First-principles data

Cd2SSe (P-6m2) (-1.2% biaxial strain in the (0001) plane) was studied in r²SCAN, where its strain energy per atom equals 2.910 meV per atom and its mean in-plane stress σ∥ (positive = tensile) equals -1.562 GPa.